Computed values

At the PBEsol (partly with r²SCAN force constants) + T-matrix and Boltzmann transport level, a P atom occupying a Sb lattice site in aluminium antimonide (AlSb) (F-43m) (neutral, defect concentration 1 × 10²⁰ cm⁻³) (remark: the same calculation in r2SCAN missed its lab check) shows an average phonon-defect scattering rate at 0.5 THz due to the mass difference only of 0.044 ns⁻¹, an average phonon-defect scattering rate at 1 THz due to the mass difference only of 0.75 ns⁻¹, an average phonon-defect scattering rate at 1.5 THz due to the mass difference only of 6.6 ns⁻¹, an average phonon-defect scattering rate at 2 THz due to the mass difference only of 29 ns⁻¹ and an average phonon-defect scattering rate at 3 THz due to the mass difference only of 98 ns⁻¹.
According to scalar-relativistic r²SCAN, an isolated Ti⁰–Sr⁰ atom pair (lowest electronic state found, unrestricted calculation) has a mean-square total spin ⟨S²⟩ at a distance of 0.6 Å of 2.02, a mean-square total spin ⟨S²⟩ at a distance of 0.7 Å of 0.00, a mean-square total spin ⟨S²⟩ at a distance of 0.8 Å of 0.00, a mean-square total spin ⟨S²⟩ at a distance of 0.9 Å of 2.01, a mean-square total spin ⟨S²⟩ at a distance of 1 Å of 6.01 and a mean-square total spin ⟨S²⟩ at a distance of 1.1 Å of 6.01.
According to r²SCAN+rVV10, the reaction [CO2]H* + RuO4 → [CO2]ORuO2(OH)* at a full inhibitor layer of HCOOH (bound by HCOOH + NH2* → CHO2* + NH3; 4.3 per nm²), less one molecule per cell, on a-Si<sub>3</sub>N<sub>4</sub> with 4.3 NH<sub>2</sub>/nm² and 4.3 NH/nm² (in-plane cell area 1.16 nm²) (remark: not checked against measurements; its edge-sharing tetrahedra may be unusually reactive; one patch of a glass that a learned potential made; the slab has a lower form) has a ΔE<sub>TS</sub> (vs. separated reactants) of 0.12 eV, an activation barrier from the adsorbed state of 0.78 eV and an energy of the adsorbed products relative to the separated reactants of -2.33 eV.
At the r²SCAN-D4//ωB97X-D3(BJ) level, the gas-phase dissociation Ir(allyl)(CO)2 → Ir(allyl)(CO) + CO (remark: not checked against measurements) shows a BDE at 0 K of 2.79 eV.
At the HSE06-D3//r²SCAN+rVV10 level, MoOCl4 adsorbed on amorphous SiO2 with 4.1 OH per nm² (coverage 0.69 per nm², intact) (remark: the same calculation in r2SCAN+rVV10 missed its lab check; one small patch, and a learned potential made the glass; the surface is metastable, as it has a lower form) shows an adsorption energy (negative if bound) of -0.97 eV.
According to rev-vdW-DF2, the elementary step Ir(CH<sub>3</sub>C(O)CC(CH<sub>3</sub>)O)(ads) → Ir(ads) + CH<sub>3</sub>C(O)CC(CH<sub>3</sub>)O(ads) on the Ir(111) surface (remark: this method missed its lab check) has a reaction barrier measured from the adsorbed reactant of 0.93 eV.
According to r²SCAN-D4//ωB97X-D3(BJ), the gas-phase ion-pair formation e⁻ + ZnEt(SMe) → Zn(SMe)⁻ + C2H5⁺ + e⁻ (remark: not checked against measurements) has a thermochemical onset at 0 K of 9.33 eV.
At the r2SCAN meta-GGA level, an In atom (bonded to 5 O; 3.21 Å from the defect) at an O vacancy (charge +2; the missing O was bonded to 2 In and 1 Ga; nearest metals In at 2.1 Å, Ga at 2.5 Å, In at 2.6 Å, In at 3.2 Å and In at 3.3 Å) in a-InGaO (In:Ga = 1:1) (remark: such values missed their lab check, which had only other elements; a learned potential made the glass; includes a lasting rearrangement of the glass) shows an indium-115 quadrupolar coupling C_Q of 265 MHz and a η<sub>Q</sub> of 0.40.
At the LAK on r²SCAN geometries level, an O atom (bonded to 2 In and 1 Ga at 1.87 to 2.15 Å) in amorphous phase of InGaZnO<sub>4</sub> (270 K/ps quench) (sample 7, generated by quenching, no defect introduced) (remark: such values missed their lab check; a learned potential made the glass) shows a ¹⁷O C_Q of 4.87 MHz.
At the HSE06-D3(BJ)//r²SCAN+rVV10 level, the etch step (*Ge)(*GeH)2GeH + H2O(g) → (*Ge)(*GeH)GeH(OH) + *GeH2 (H2O breaking the Ge-Ge chain bond) on Ge(110) surface with each topmost Ge atom bonded to one H atom (A<sub>cell</sub> = 1.36 nm²) (remark: its k-points omit Γ, so the gap may be too wide) shows a theoretical pre-reaction bandgap of the thin slab with surface states of 2.47 eV, a position of the slab's highest filled level prior to reaction, with the vacuum level set to zero of -5.13 eV, a pre-reaction lowest unoccupied energy level of the slab with respect to vacuum of -2.66 eV, a theoretical electronic band gap of the thin slab in the transition structure, with surface states included of 2.38 eV and a theoretical post-reaction thin-slab bandgap (products adsorbed, surface states included) of 2.44 eV.
At the HSE06 hybrid DFT level, a N atom occupying an As lattice site in indium aluminum arsenide (In<sub>3</sub>AlAs<sub>4</sub>) (P-43m) (alloy with an ordered atomic arrangement) shows a stable dopant charge state q (the only one) of 0.00 e.
At the ωB97X-D3(BJ) level, the product complex of the gas-phase ligand exchange SiHCl3 + Al(N(CH3)2)3 → SiCl3N(CH3)2 + AlH(N(CH3)2)2 (singlet) shows an Al-H bond distance (bond that forms during the reaction) of 1.59 Å and an Al-H Mayer bond order (bond formed by the reaction) of 1.03.
According to LAK on r²SCAN geometries, a Ga atom (bonded to 4 O; 3.29 Å from the defect) at an O vacancy holding one H (charge -1; as H on metal; the missing O was bonded to 2 In and 1 Ga; nearest metals Ga at 1.8 Å, In at 1.8 Å, In at 2.0 Å, Ga at 3.2 Å and Ga at 3.2 Å) in amorphous In-Ga-Zn oxide (In:Ga:Zn = 1:3:2) (remark: such values missed their lab check; a learned potential made the glass; it may ionize in a larger cell; metals trap two of the electrons, and in HSE06 such forms are almost never as stable as charge +1) has a ⁷¹Ga NMR quadrupolar coupling parameter C_Q of 22.4 MHz.
According to r2SCAN meta-GGA, Zn on an interstitial site at the Shockley partial with a 90° angle between Burgers vector and dislocation line in elemental silicon (Si) (Fd-3m) (Burgers vector 1/6⟨112⟩, line along ⟨110⟩, glide plane (111), core structure: glide set, with the double-period reconstruction, one defect per 15.4 Å of line) has a nearest-neighbor distance of Zn at the dislocation core, charge state 0 of 2.61 Å, a net atomic charge of Zn at the dislocation core from Löwdin population analysis, charge state 0 of 0.92 e, a distance of the lowest-energy site from the dislocation core centre, charge state 0 of 1.8 Å and an excess Voronoi volume of its most stable site in the clean dislocation core, for charge state 0 of 3.4 %.
At the HSE06 on r²SCAN geometries level, a Zn atom (bonded to 4 O; 3.61 Å from the defect) at an O vacancy holding one H (charge -1; as H on metal; the missing O was bonded to 1 In and 3 Zn; nearest metals Zn at 1.9 Å, Zn at 2.0 Å, Zn at 2.1 Å, In at 2.1 Å and Zn at 3.0 Å) in a-InZnO (In:Zn = 1:3) (remark: such values missed their lab check; a learned potential made the glass; it may ionize in a larger cell; metals trap two of the electrons, and in HSE06 such forms are almost never as stable as charge +1; the sign means little, as η is near 1) shows a ⁶⁷Zn quadrupole coupling C_Q (eQV_zz/h) of 15.7 MHz.
At the ωB97X-D3(BJ) level, gaseous SrMe2⁻ (doublet, anion of: dimethylstrontium) shows a distance from the strontium centre to a ligand carbon atom of 2.599 Å and a C–Sr–C valence angle of 113 deg.